DFT results

LaGe2NbO8 (I-4), Sr substituting for La, 1 in 4 / HSE06 (remark: doubtful) / net spin magnetic moment per cell: 0.000 Bohr magnetons / largest single-site spin moment (m_max): 0.025 Bohr magnetons
Pd3PtTe8 (P-3m1), In_Pd center (site 2 of 2), 1 in every 9 substituted / r²SCAN / lattice parameter a: 4.077 Å / c: 21.48 Å / avg. dopant–NN distance (6 neighbors): 2.938 Å / relative change in mean atomic volume: 1.907 %
Se2F (P1), Cl_Se center (site 4 of 4), x_Cl = 6.25% / r2SCAN+D3(BJ) / net spin magnetic moment per cell: 1 Bohr magnetons / largest single-site spin moment (m_max): 0.250 Bohr magnetons
AlCoMnB2 (010) surface (Amm2), 10.1 Å thin film / HSE06 (remark: doubtful: it includes the strain energy of another functional's geometry) / surface formation energy: 3.17 J/m²
Cu2ZrS3 (P21/m) / r2SCAN+D3(BJ) / calculated E_g (direct): 0.745 eV
Al4InTe7 (Pmn2_1), Pb_Al center (site 2 of 2), 1 in every 16 substituted / HSE06 / calculated widest band gap in the vicinity of the Fermi level: 0.635 eV / calculated highest occupied to lowest unoccupied eigenvalue gap: 0.000 eV
Al7La6 (10-11) surface (R-3m), 9.9 Å thin film / PBEsol / density of electronic states g(E) within roughly 0.2 eV on either side of the Fermi level: 0.944 states/eV per atom
AgRbS3 (001) surface (C2/c), 7.0 Å thin film / r²SCAN / EA: 2.96 eV
Ga3Co4Mg (R-3m), In_Ga center (8-fold site), 1 in every 12 substituted / r²SCAN / density of electronic states g(E) within roughly 0.4 eV on either side of the Fermi level: 0.387 states/eV per atom
Ga2S3, sheet / SG4 / IP: 6.45 eV
Ni4Mn3Fe (I4/mmm) / mBEEF (remark: doubtful: it includes the strain energy of another functional's geometry) / ΔE_f: -0.17 eV atom⁻¹
TiHf2Si2 (P4/mbm) / PBEsol / ΔE_f: -0.86 eV atom⁻¹
Ga2CuV (P4/mmm) / HSE06 / density of electronic states g(E) within roughly 0.4 eV on either side of the Fermi level: 0.227 states/eV per atom
TiKS2 (R3m), V_Ti^× center, 28 atoms per supercell, pure elements as reference / LDA (remark: doubtful: it includes the strain energy of another functional's geometry) / formation energy: 3.29 eV
WCrN2 (Cm), Cu_Cr center, 1 in every 8 substituted / HSE06 / density of electronic states g(E) within roughly 0.4 eV on either side of the Fermi level: 0.154 states/eV per atom / electron spin polarization in an energy window around E_F: 16.36 % / net spin magnetic moment per cell: 1.949 Bohr magnetons / largest single-site spin moment (m_max): 3.029 Bohr magnetons
Pd5Ag2 (C2/c) / PET-OMat-S (machine-learned potential) / min. optical phonon freq. at Γ (imag. as negative): 73.57 cm^-1
Ti2V3Si4 (P21/c) / TM (remark: doubtful: it includes the strain energy of another functional's geometry) / ΔE_f: -0.85 eV atom⁻¹
TiNbCo4Al2 (P4/mmm) / AM05 (remark: doubtful: it includes the strain energy of another functional's geometry) / mixing enthalpy with respect to Fm-3m TiCo2Al and Fm-3m NbCo2Al: 3.770 meV per atom
Sn2NbS6 (C2/m), two-dimensional crystal, 1 ML / SOGGA / work function φ: 5.60 eV
BeO (P6_3/m), O_i^× center, 36-atom supercell, Be-rich conditions / r2SCAN+D4 (remark: doubtful: it includes the strain energy of another functional's geometry) / formation energy: 8.18 eV
Pt6Y2P (0001) surface (R-3m), 11.3 Å thin film / HISS / density of electronic states g(E) within roughly 0.2 eV on either side of the Fermi level: 0.152 states/eV per atom
Ag4HfMg5 (P4/mmm) / r2SCAN+SOC (remark: doubtful: it includes the strain energy of another functional's geometry) / ΔE_f: -0.12 eV atom⁻¹
A15 AlMo3 (Pm-3n), Bi_Mo center, x_Bi = 16.7% / WC / density of electronic states g(E) within roughly 0.4 eV on either side of the Fermi level: 0.784 states/eV per atom
Ca8As5S (I-4), V_Ca^× center (site 1 of 2), 28 atoms per supercell, pure elements as reference / LDA (remark: doubtful: it includes the strain energy of another functional's geometry) / formation energy: 3.43 eV